Computed values

Crystal, Symmetry, Method, net magnetization [T]
CuNiF6, R-3, r²SCAN+U, 0.13
V2ScO6, Cm, r²SCAN+U, 0.097
Mo4InS8, F-43m, r²SCAN, 0.048
WO2, Fm-3m, r²SCAN+U, 0.77
K2InMoF6, Pmmn, r²SCAN+U+rVV10, 0.18